{"compound": "exchange reaction GeCl4(g) + SiH(CH3)3(g) → GeHCl3(g) + SiCl(CH3)3(g)", "method": "PBE0-D3(BJ)//ωB97X-D3(BJ)", "remark": "not checked against measurements", "enthalpy of reaction at 298 K [kJ/mol]": -55.7}
{"compound": "dissociation of adsorbed SiCl4 into adsorbed SiCl3 and Cl on Cu(111)", "method": "rev-vdW-DF2", "remark": "this method missed its lab check", "intrinsic activation energy of the surface step, from the adsorbed reactant [eV]": 0.79, "transition-state energy relative to the gas-phase reactant [eV]": 0.41}
{"compound": "non-crystalline Si3N4 with 4.3 surface NH2 and 4.3 surface NH per square nanometer", "system": "H2 adsorbed on a full inhibitor layer of trichloro(propyl)silane (bound by Si(nPr)Cl3 + H* → SiC3H7Cl2* + HCl; 2.6 per nm²), 1.16 nm² cell", "method": "HSE06-D3(BJ)//r²SCAN+rVV10", "remark": "r2SCAN+rVV10 missed its lab check on layers' densities and losses; one patch of a glass that a learned potential made; the slab has a lower form", "ΔE_ads for the molecularly adsorbed state (negative = stable) [eV]": -0.07}
{"compound": "C (carbon)", "space_group": "Fd-3m", "system": "in compression along [111], other stresses relaxed", "method": "DFT-r2SCAN", "length of the most stretched C–C bond at 0% compressive strain [angstrom]": 1.541, "length of the most stretched C–C bond at 0.8% compressive strain [angstrom]": 1.540, "length of the most stretched C–C bond at 2% compressive strain [angstrom]": 1.538, "length of the most stretched C–C bond at 4% compressive strain [angstrom]": 1.535, "length of the most stretched C–C bond at 6% compressive strain [angstrom]": 1.532, "length of the most stretched C–C bond at 8% compressive strain [angstrom]": 1.528}
{"compound": "HfZrO4 (hafnium zirconate)", "space_group": "Pc", "system": "Co_{Hf}, an ordered alloy, in its lowest form at each charge", "method": "DFT-HSE06", "remark": "the supercell may bias an open shell's anisotropy; not checked against measurements", "sensitivity of the defect formation energy to biaxial tensile strain in the (001) plane, charge state -1, electron chemical potential at the VBM [meV/%]": 32, "strain coefficient of the formation energy for uniaxial stress along [100], tension positive, charge state q = -1, EF = VBM [meV/%]": 3}
{"compound": "rock-salt titanium(IV) carbide", "system": "Hf_{Ti}", "method": "DFT-r2SCAN", "remark": "not checked against measurements", "V_rel [Å³]": 5.1, "strain derivative of the formation energy under tensile biaxial strain in the (001) plane [meV/%]": -128, "strain derivative of the defect formation energy under uniaxial tension along [100] [meV/%]": -51}
{"compound": "Al/Rh-terminated RhAl(110) with one Rh atom 4.3 Å below the surface replaced by Si", "method": "RPBE on rescaled rev-vdW-DF2 geometries", "remark": "the same calculation in rev-vdW-DF2 missed its lab check on pure metals", "substitution energy E_sub (Si on the Rh site, elemental solid reference states) [eV]": 3.37}
{"compound": "amorphous InZnO_x (In/Zn = 2/1)", "system": "In atom (bonded to 5 O; 3.16 Å from the defect) at an O vacancy holding one H (charge -1; as H on metal; the missing O was bonded to 3 In and 1 Zn; nearest metals In at 1.8 Å, In at 2.0 Å, Zn at 2.1 Å, In at 3.2 Å and In at 3.4 Å)", "method": "DFT-r2SCAN", "remark": "such values missed their lab check, which had only other elements; a learned potential made the glass; it may ionize in a larger cell; metals trap two of the electrons, and in HSE06 such forms are almost never as stable as charge +1; includes a lasting rearrangement of the glass; the sign means little, as η is near 1", "¹¹⁵In quadrupolar coupling constant C_Q [MHz]": -321, "asymmetry parameter of the nuclear quadrupole interaction": 0.99}